Simulation summary

Crystal; Symmetry; System; Functional; CBM depth below vacuum [eV]
ordered SrSe0.8Te0.2(100) surface; I4/m, No. 87; film 9.9 angstroms in thickness; HSE12s+SOC; 2.01